Computed values

According to r2SCAN, the C-Ge pair (C$_{Al}$–Ge$_{Al}$) in α-aluminum oxide [R-3c] (in its lowest form at each charge) (remark: the supercell may bias an open shell's anisotropy; not checked against measurements) has a slope of the formation energy with tensile biaxial strain in the (001) plane (charge +1, Fermi level at the valence band top) of 205 meV/% and a slope of the formation energy with tensile strain under uniaxial stress along [100] (charge +1, Fermi level at the valence band top) of 72 meV/%. According to r2SCAN, the La-W pair (La$_{Hf}$–W$_{Hf}$) in ordered Hf$_{0.5}$Zr$_{0.5}$O$_{2}$ [Pc] (an ordered alloy, in its lowest form at each charge) (remark: the supercell may bias an open shell's anisotropy; not checked against measurements) has a slope of the formation energy with tensile biaxial strain in the (001) plane (charge 0) of -181 meV/% and a slope of the formation energy with tensile strain under uniaxial stress along [100] (charge 0) of -49 meV/%.